Compound, System, Method, Remark, "Pt 4f7/2 binding energy (referenced to the Fermi level, calibrated to one measured line) [eV]", ΔEB(Pt 4f7/2) relative to the substrate line [eV], "Pt 4f7/2 XPS shift due to initial-state effects, measured from the substrate's own peak [eV]", Final-state (screening) contribution to the Pt 4f7/2 binding energy shift from the substrate line [eV]
bare Pt(111) slab, "surface Pt atom (bonded to 9 Pt, and to C of the adsorbate; 0.2 Å above the adsorbate-free surface's top heavy atom; one of 2 alike) beside intact adsorbed aniline, adsorbed at an areal density of 0.94/nm²", r2SCAN ΔSCF on r2SCAN+rVV10 geometries, "its lab check passed, but had no case like this", 71.32, 0.26, -0.12, 0.38